## Mn2Pb in Cmcm
DFT-r2SCAN results
V/N: 19.4 A^3/atom

## P1 Pt5 Sn1 in P4/mmm
DFT-r2SCAN results
V/N: 15.9 A^3/atom

## In1 Pd2 Sr1 in Pnma
DFT-r2SCAN results
V/N: 22.9 A^3/atom

## GeSi3 in P-4m2
DFT-r2SCAN results
V/N: 20.7 A^3/atom